Calculated properties

## bare (110) face of NiAl, surface Ni atom (bonded to 6 Al and 4 Ni, and to O of the adsorbate; 0.2 Å below the adsorbate-free surface's top heavy atom) beside reacted N2O (split into N2 (on Ni) and O (on Al and Ni)), adsorbate coverage of 1.08 per nm²
r2SCAN+rVV10 results
remark: other products may be lower
shortest Ni–Al bond length: 2.40 Å
largest bonded Ni–Al distance: 2.59 Å
shortest Ni-Ni bond distance: 2.68 Å
Ni-Ni bond length (max): 2.91 Å
nickel–oxygen bond distance to the adsorbate: 1.98 Å